{"formula": "RuFe2Ni (110) surface", "sg": "P4/mmm", "case": "8.4-Å-thick slab", "xc": "PBE", "N(E) within ~0.2 eV of EF [states/eV per atom]": 1.330, "spin polarisation of the electronic states near the Fermi level [%]": -1.94, "largest on-site spin moment [μ_B]": 2.981}
{"formula": "RuCo5", "sg": "C2/m", "case": "(100) surface, 6.1 Å film", "xc": "r2SCAN", "N(E) within ~0.2 eV of EF [states/eV per atom]": 1.036, "spin polarisation of the electronic states near the Fermi level [%]": -49.25, "largest on-site spin moment [μ_B]": 1.990}
{"formula": "tetragonal WSi2", "sg": "I4/mmm", "xc": "PBEsol", "N(E) within ~0.2 eV of EF [states/eV per atom]": 0.088}
{"formula": "PTaC2", "sg": "R3m", "case": "(11-20) surface, 12.1 Å film", "xc": "PBEsol", "remark": "doubtful: the cells may differ in a second way, such as a distortion that only some of them made, so their differences needn't come from the stated change", "N(E) within ~0.2 eV of EF [states/eV per atom]": 0.486}
{"formula": "TaNbP2", "sg": "Imm2", "xc": "PBE", "N(E) within ~0.2 eV of EF [states/eV per atom]": 0.184}
{"formula": "WIrO4 (010) surface", "sg": "Cmmm", "case": "6.8-Å-thick slab", "xc": "WC", "N(E) within ~0.2 eV of EF [states/eV per atom]": 0.889}
{"formula": "Ru3Ga (0001) surface", "sg": "P6_3/mmc", "case": "4.4-Å-thick slab", "xc": "RPBE", "N(E) within ~0.2 eV of EF [states/eV per atom]": 1.221, "largest on-site spin moment [μ_B]": 0.000}
{"formula": "CdI2-type PtSe2", "case": "isolated sheet, layer count 4", "xc": "LDA", "remark": "doubtful", "N(E) within ~0.2 eV of EF [states/eV per atom]": 0.201}
{"formula": "TiNbN2 (001) surface", "sg": "I4_1/amd", "case": "6.4-Å-thick slab", "xc": "r2SCAN", "N(E) within ~0.2 eV of EF [states/eV per atom]": 0.491}
{"formula": "Cs2IrCl6", "sg": "Fm-3m", "xc": "PBEsol", "N(E) within ~0.2 eV of EF [states/eV per atom]": 0.744, "spin polarisation of the electronic states near the Fermi level [%]": -83.15, "largest on-site spin moment [μ_B]": 0.597}
{"formula": "WMoReS6", "sg": "Cm", "case": "sheet, 1 layer", "xc": "rev-vdW-DF2", "N(E) within ~0.2 eV of EF [states/eV per atom]": 0.532}
{"formula": "AlAs", "case": "film, in (001) orientation,, ca. 8 Å thick", "xc": "PW91", "N(E) within ~0.2 eV of EF [states/eV per atom]": 0.534}
{"formula": "GeAlAsSe (110) surface", "sg": "P4/mmm", "case": "16.4-Å-thick slab", "xc": "PBE", "N(E) within ~0.2 eV of EF [states/eV per atom]": 0.206}
{"formula": "Fe2AsCl", "sg": "P4mm", "case": "isolated sheet, layer count 4", "xc": "rev-vdW-DF2", "N(E) within ~0.2 eV of EF [states/eV per atom]": 0.513, "spin polarisation of the electronic states near the Fermi level [%]": 23.94, "largest on-site spin moment [μ_B]": 2.295}
{"formula": "rock-salt TiC", "sg": "Fm-3m", "case": "(001) surface, 4.3 Å film", "xc": "PBEsol", "N(E) within ~0.2 eV of EF [states/eV per atom]": 0.231}
{"formula": "Fe2P2S3Se3", "sg": "Cm", "case": "isolated sheet, 1-layer", "xc": "rVV10", "N(E) within ~0.2 eV of EF [states/eV per atom]": 0.621, "spin polarisation of the electronic states near the Fermi level [%]": -38.89, "largest on-site spin moment [μ_B]": 3.250}
{"formula": "TiNiSi2 (100) surface", "sg": "Pmn2_1", "case": "7.6-Å-thick slab", "xc": "PBEsol", "N(E) within ~0.2 eV of EF [states/eV per atom]": 0.463}
{"formula": "AgCuIn4 (100) surface", "sg": "I422", "case": "13.5-Å-thick slab", "xc": "r2SCAN", "remark": "doubtful", "N(E) within ~0.2 eV of EF [states/eV per atom]": 0.384}
{"formula": "LaCu2", "sg": "P6/mmm", "xc": "PBE+D4", "N(E) within ~0.2 eV of EF [states/eV per atom]": 0.585, "average band velocity magnitude at EF [10⁵ m/s]": 5.514}
{"formula": "LiAg", "sg": "P63/mmc", "case": "(10-10) surface, 5.1 Å film", "xc": "revPBE", "N(E) within ~0.2 eV of EF [states/eV per atom]": 0.332}
{"formula": "VN", "sg": "P6_3mc", "xc": "PBE", "N(E) within ~0.2 eV of EF [states/eV per atom]": 0.464, "average band velocity magnitude at EF [10⁵ m/s]": 2.255}
{"formula": "CoNiGeSi", "sg": "P21/m", "case": "(001) surface, 17.5 Å film", "xc": "PBEsol", "N(E) within ~0.2 eV of EF [states/eV per atom]": 0.442}
{"formula": "rock-salt TiN (001) surface", "sg": "Fm-3m", "case": "10.6-Å-thick slab", "xc": "revPBE", "N(E) within ~0.2 eV of EF [states/eV per atom]": 0.431}
{"formula": "Ag2CuAl", "sg": "Cm", "xc": "LDA", "N(E) within ~0.2 eV of EF [states/eV per atom]": 0.269, "average band velocity magnitude at EF [10⁵ m/s]": 10.40}
{"formula": "CoCrS2Br2", "sg": "Pmm2", "case": "isolated sheet, layer count 2", "xc": "rVV10", "remark": "doubtful", "N(E) within ~0.2 eV of EF [states/eV per atom]": 0.201, "spin polarisation of the electronic states near the Fermi level [%]": 48.53}
{"formula": "AlWRu", "sg": "P3m1", "xc": "PBE", "N(E) within ~0.2 eV of EF [states/eV per atom]": 0.760, "average band velocity magnitude at EF [10⁵ m/s]": 3.880}
{"formula": "Ti2VN3", "sg": "I4/mmm", "case": "(001) surface, 6.3 Å film", "xc": "r2SCAN", "N(E) within ~0.2 eV of EF [states/eV per atom]": 0.490}
{"formula": "ZrTiGe2Si2 (110) surface", "sg": "F222", "case": "6.6-Å-thick slab", "xc": "PBE", "N(E) within ~0.2 eV of EF [states/eV per atom]": 0.500}
{"formula": "rock-salt ZrC", "sg": "Fm-3m", "xc": "r2SCAN+rVV10", "N(E) within ~0.2 eV of EF [states/eV per atom]": 0.134}
{"formula": "Ni2Cu3 (110) surface", "sg": "I4/mmm", "case": "7.0-Å-thick slab", "xc": "PBE", "remark": "doubtful", "N(E) within ~0.2 eV of EF [states/eV per atom]": 1.021}
{"formula": "Ra", "case": "(110) film, about 11 Å thick, with Ba for the outermost Ra", "xc": "PBEsol", "N(E) within ~0.2 eV of EF [states/eV per atom]": 1.125}
{"formula": "Mo", "case": "film, in (111) orientation,, ca. 10 Å thick", "xc": "r2SCAN", "N(E) within ~0.2 eV of EF [states/eV per atom]": 0.697}